DFT results

Calculations on the etch step (*N)2(*NH)Sn(NH2) + HF(g) + H2O(g) → (*N)2(*NH)SnF + H2O(g) + NH3(g) (HF replacing NH2, with H2O as the proton's relay; Sn in place of the reacting Si atom) on β-Si3N4(0001) (NH2: 6.0 nm⁻², NH: 6.0 nm⁻²) (periodic slab with a lateral area of 1.50 nm²) with HSE06-D3(BJ)//r2SCAN+rVV10 (remark: not checked against measurements; a proton is already shared or passed in the adsorbed state) yield a co-adsorption energy of both molecules before reaction (negative if bound) of -1.37 eV.